Calculated properties

c-boron nitride, B_{N} defect, charge 0, spin 1, about Cs symmetry, nucleus: N with 4 B at 1.55 to 1.58 Å, 2.6 Å from the atom with the most spin, mean of 2 alike by DFT-HSE06 (remark: the ground state is unsure) → PAW-sphere p spin population of the atom 0.033 electrons
amorphous multicomponent oxide with In, Ga and Zn cations in a mole ratio of 1:3:6, O atom (bonded to 1 Ga and 2 Zn; 3.14 Å from the defect) at an O vacancy holding one H (charge +1; as H on metal; the missing O was bonded to 1 Ga and 3 Zn; nearest metals Ga at 1.8 Å, Zn at 2.0 Å, Zn at 2.3 Å, Zn at 2.8 Å and Ga at 3.4 Å) by HSE06 on r2SCAN geometries (remark: such values missed their lab check; a learned potential made the glass) → ¹⁷O quadrupole coupling C_Q (eQV_zz/h) 5.48 MHz
amorphous In-Ga oxide (In:Ga = 3:1), O atom (neighbours In at 2.09 Å (which has 5 O), In at 2.11 Å (6 O), In at 2.27 Å (6 O), In at 2.40 Å (6 O); 2.71 Å from the defect) at interstitial H (charge -1; as H on metal; nearest metals Ga at 1.6 Å, In at 2.4 Å, In at 3.1 Å, In at 3.3 Å and Ga at 3.6 Å) by LAK ΔSCF on r2SCAN geometries (remark: not checked against measurements; a learned potential made the glass; usually not the lowest form at this charge; includes a lasting rearrangement of the glass; without the cell's charged background, about 0.2 eV higher per unit of positive charge) → oxygen 1s core-level binding energy minus its mean value in the film without defects -0.61 eV
dimerized Si0.5Ge0.5(100)-(2×1) with all dimer atoms singly capped by fluorine, etch step (*Ge)(*Si)SiF2 + H(g) → (*Ge)SiHF2 + *Si• (H• breaking the Si-Si back bond; once the site has reacted with 1 F2), at a site with one Si that starts bonded to F at 1.59, F at 1.59, Si at 2.34 and Ge at 2.38 Å, whose 2.34 Å bond breaks, 1.22 nm² cell by r2SCAN+rVV10 (remark: its k-points omit Γ, so the gap may be too wide; one random arrangement of the alloy) → highest occupied level of the slab relative to the vacuum level before reaction -7.05 eV, slab LUMO energy vs. vacuum before the reaction step -5.57 eV
NH2* on PF3-precovered Ir(111), 2.9 PF3 nm⁻², 1.03 nm² surface supercell by rev-vdW-DF2 → adsorbate net charge from Bader charge analysis -0.18 e, adsorption-induced work function change -0.33 eV, wavenumber of the stiffest harmonic adsorbate mode 3429 cm⁻¹
beta-silicon nitride, nearest-neighbor Ge_{Si}–Ge_{Si} pair, M_tot = 0 μ_B at q = 0, M_tot = 1 μ_B at q = -1 by DD-r2SCAN (remark: one charge is never the lowest (negative U); the pair isn't bound at some charges; from an extrapolated curve; such values missed their lab check) → ΔE_rel at q = -1, initial geometry q = 0 1.60 eV, S (q = -1, from the q = 0 geometry) 35
YF3(010), ligand transfer F* + Sn(acac)2 → acac* + SnF(acac), which hands acac to a top Y atom (originally bonded to 8 F), surface unit cell of 1.66 nm² by ωB97M-V//r2SCAN+rVV10 (remark: not checked against measurements) → adsorption energy of the reactant in the initial state, negative when bound -1.23 eV, reaction energy from the separated reactants to the separated products -0.16 eV, reaction energy from the separated reactants to the adsorbed products, before desorption -1.49 eV, product desorption energy 1.33 eV, overall reaction energy for the lowest-energy surface structure found, separated reactants to separated products -0.33 eV
fluorinated bixbyite In2O3(111), with 3.4 F per nm², ligand transfer F* + SiHCl(CH3)2 → Cl* + SiHF(CH3)2, which hands Cl to a top In atom (originally bonded to 3 O and 3 F), 1.78 nm² cell by r2SCAN+rVV10 (remark: this method missed its lab check on barriers; the reagent may bind far more strongly at the surface's O) → energy barrier from the adsorbed state 0.81 eV, overall barrier including desorption (largest rise from any state to a later one) 0.81 eV
vapor-phase conversion of RhCl3 to Rh(N(CH3)2)Cl2 by ligand exchange with SiH3N(CH3)2 (byproduct SiH3Cl) by ωB97X-D3(BJ) → r(Si–Cl) for the bond formed in the second product 2.05 angstrom, MBO of the newly formed Si–Cl bond in product 2 1.13, Si Hirshfeld charge (product 2) 0.34 e
the gas-phase ligand exchange HfI4 + SiH(CH3)3 → HfHI3 + SiI(CH3)3 by PW6B95-D3(BJ)//ωB97X-D3(BJ) (remark: not checked against measurements; the saddle lies below the separated products) → activation enthalpy ΔH‡ at 298 K for the singlet pathway from isolated reactants 81.6 kJ/mol
zircon (ZrSiO4), nearest-neighbor Y_{Zr}–N_{O} pair, charge 0, spin 1, about Cs symmetry, nucleus: O with 1 Si at 1.63 Å and 2 Zr at 2.15 to 2.30 Å, 2.6 Å from the atom with the most spin, mean of 2 alike by r2SCAN on HSE06 geometries (remark: in a test radical the isotropic part was over 25% off the all-electron value) → isotropic ¹⁷O HFCC -9.97 MHz, ¹⁷O dipolar hyperfine coupling T (A∥ = a_iso + 2T) -6.51 MHz
IGZO [P2/m], nearest-neighbor V_{Zn}–Al_{Ga} pair, no cation disorder, net spin moment per supercell 1 μB in charge state -1 and 0 μB in charge state -2 by r2SCAN + one-dimensional multiphonon theory with HSE06 coupling (remark: one charge is never the lowest (negative U); such values missed their lab check badly, and real capture can be far faster) → electron-capture cross section of the -1 charge state at 300 K, direct multiphonon process 5.9e-22 cm²